DFT results

With SevenNet-0+D3(BJ) (machine-learned potential), we obtain for hafnium tetrachloride [P2/c, monoclinic] an energy of formation of -2.02 eV/atom. In experiments on HfCl4 (P2/c), the formation enthalpy is -991 kJ/mol.
Calculations on the cubic magnesium stannide (1 1 1) surface (15.7 Å slab) with DFT-PBEsol (remark: doubtful: it includes the strain energy of another functional's geometry) yield a surface energy of 0.50 J/m2.
Calculations on a neutral scandium vacancy in ScInAl<sub>2</sub>O<sub>6</sub> [R3, rhombohedral] (40-site supercell) with DFT (LDA) yield a net spin moment of the cell of 3 μB and a largest spin moment on one atom of 0.477 μB.
Calculations on the (11-20) surface of ZnCdSe2 [R3m] (4.1 Å film) with DFT-PBEsol yield a mean distance to the nearest neighbour of 2.422 Å, a distance between the film's outermost nuclei of 2.703 Å and a shortest distance between two atoms of 2.365 Å.
Calculations on the potassium fluoride (1 1 0) surface [Fm-3m, cubic] (20.6 Å slab) with r2SCAN+D3(BJ)-ATM yield a surface energy of 0.55 J/m2.
With PW91, we obtain for the (110) surface of IrCo2Ni [Pmmm] (4.2 Å film) (remark: not the ground state) a surface energy of 2.35 J/m2.
With PET-OMat-S (machine-learned potential), we obtain for Hf4Ti2C3N3 [C2/m] a bulk modulus of 239 GPa.
Calculations on Mg<sub>6</sub>SiGe<sub>2</sub> [Immm, orthorhombic] with DFT (r2SCAN) (remark: doubtful: it includes the strain energy of another functional's geometry) yield an energy of formation of -0.30 eV/atom.